Sc4TiIr5 in P4/mmm, (101) surface, 12.2 Å film
functional: HSE
remark: doubtful: it includes the strain energy of another functional's geometry
surface energy σ: 2.53 J/m2

Mg2Si in P4/nmm, tetragonal, (100) surface plane, t_film = 4.1 Å
functional: sX-LDA
remark: doubtful: it includes the strain energy of another functional's geometry
surface energy σ: 0.69 J/m2

α-Sr2VO4 in I4/mmm, tetragonal, (001) surface plane, t_film = 18.9 Å
functional: SevenNet-l3i5 (machine-learned potential)
surface energy σ: 0.52 J/m2

double perovskite Ba2CdTeO6, (110) surface plane, t_film = 11.8 Å
functional: r²SCAN
surface energy σ: 1.12 J/m2

KFeAs in P4/nmm, tetragonal, (100) surface plane, t_film = 9.6 Å
functional: MACE-MPA-0 (machine-learned potential)
surface energy σ: 0.31 J/m2

Pt5Ni7 in C2/m, monoclinic, (001) surface plane, t_film = 16.4 Å
functional: GGA-PBEsol
surface energy σ: 2.53 J/m2

LuBiO4 in P2/c, (001) surface, 8.1 Å film
functional: SevenNet-l3i5 (machine-learned potential)
remark: doubtful
surface energy σ: 0.91 J/m2

CdO in P6_3/mmc, hexagonal, (0001) surface plane, t_film = 9.5 Å
functional: LDA
surface energy σ: 0.67 J/m2
expt.: CdO (Fm-3m): mean surface energy = 0.5 J/m² (rough surface enthalpy from heat of dissolution of powder, heat of solution calorimetry)

Sc3Mn2PdGe3 in Amm2, orthorhombic, (010) surface plane, t_film = 22.5 Å
functional: HSE03
remark: not the ground state; doubtful: it includes the strain energy of another functional's geometry
surface energy σ: 1.64 J/m2

Au4In in I4/m, tetragonal, (100) surface plane, t_film = 13.2 Å
functional: GGA-PBEsol
surface energy σ: 0.99 J/m2

Sc2Se in Pnma, (100) surface, 7.2 Å film
functional: PET-OMat-S (machine-learned potential)
surface energy σ: 0.81 J/m2

Sc5ZrRh6 in Cmmm, (010) surface, 6.7 Å film
functional: HSE
remark: doubtful: it includes the strain energy of another functional's geometry
surface energy σ: 1.71 J/m2

CdZn4S3Te2 in Imm2, (010) surface, 6.1 Å film
functional: r²SCAN
surface energy σ: 0.41 J/m2

Mg2LaY2 in Cmcm, (001) surface, 5.5 Å film
functional: r²SCAN
surface energy σ: 0.90 J/m2

Rh2AgZn3 in P4/mmm, tetragonal, (110) surface plane, t_film = 8.6 Å
functional: r2SCAN+SOC
surface energy σ: 1.56 J/m2

Nb2Pd in Fmmm, orthorhombic, (100) surface plane, t_film = 5.4 Å
functional: HSE
remark: doubtful: it includes the strain energy of another functional's geometry
surface energy σ: 2.33 J/m2